Simulation summary

Calculations on K$_{4}$PbNp$_{3}$O$_{12}$ (space group Im-3m) with r²SCAN yield a sizes of spin moments (with spin-orbit coupling, Np) of 0.88 μB. With r²SCAN, we obtain for Ba3In2TeO9 (space group Immm) a gap slope with pressure of 41.2 meV/GPa, a calculated gap slope with log volume of -5.53 eV, a calculated least direct gap slope with log volume of -5.53 eV and a hydrostatic bulk modulus of 134 GPa. With r²SCAN, we obtain for Sc$_{13}$Zr$_{3}$ (space group Amm2) a nearest neighbours (Sc–Zr) of 3.17 Å and a nearest neighbours (Sc–Sc) of 3.19 Å. Calculations on YbRh$_{3}$B$_{2}$ (space group P6/mmm) with r²SCAN yield an elastic constant (C11) of 365 GPa, an elastic constant (C12) of 143 GPa, an elastic constant (C13) of 130 GPa, an elastic constant (C33) of 404 GPa and an elastic constant (C44) of 106 GPa. With r²SCAN, we obtain for Mg$_{12}$In$_{3}$Sn (space group P4/mmm) a mean Bader basin volume (Mg) of 10.8 Å³, a mean Bader basin volume (In) of 56.3 Å³ and a mean Bader basin volume (Sn) of 57.1 Å³. Calculations on ScZrAs$_{2}$ (space group I4$_{1}$/amd) with r²SCAN yield a field gradient Vzz (Sc) of 0.25 ×10²¹ V/m², a field gradient's asymmetry (Sc) of 0.00, a quadrupole coupling size (Sc) of 1.33 MHz, a highest NQR line (Sc) of 0.286 MHz, a field gradient Vzz (Zr) of 0.31 ×10²¹ V/m² and a field gradient's asymmetry (Zr) of 0.00. With r2SCAN+rVV10, we obtain for GdBrF$_{2}$ (space group R-3m) a mean Bader charge (Gd) of 2.27 e, a mean Bader charge (Br) of -0.67 e and a mean Bader charge (F) of -0.80 e. With r²SCAN, we obtain for Sr$_{6}$N$_{3}$Br$_{2}$Cl (space group P-3m1) a hole mass (in the ab plane) of 11 m_e. With r²SCAN, we obtain for Sc6As2Se3S (space group C2/m) a quadrupole coupling size (S) of 1.05 MHz and a highest NQR line (S) of 0.595 MHz. With r2SCAN+rVV10, we obtain for SrCa$_{2}$F (space group Fd-3m) a field gradient Vzz (Sr) of 0.00 ×10²¹ V/m², a field gradient Vzz (Ca) of -4.30 ×10²¹ V/m², a field gradient's asymmetry (Ca) of 0.00, a quadrupole coupling size (Ca) of 4.24 MHz, a highest NQR line (Ca) of 0.909 MHz and a field gradient Vzz (F) of 0.00 ×10²¹ V/m². Calculations on C$_{10}$H$_{10}$CaO$_{8}$S$_{2}$ (space group P-1) with r2SCAN+rVV10 shifted to the HSE06 gap yield an onset of direct absorption at 1 per μm of 3.72 eV, a calculated onset above band gap of 0.00 eV, an onset of direct absorption at 10 per μm of 4.01 eV, a direct absorption at 589 nm of 0.00 per μm and an efficiency of an ideal solar cell 0.5 μm thick by direct absorption of 0.5 %. Calculations on ScRu$_{2}$Sn (space group Fm-3m) with r²SCAN yield a wavelength (dip in reflectance) of 480 nm and a reflectance (dip in reflectance) of 31 %.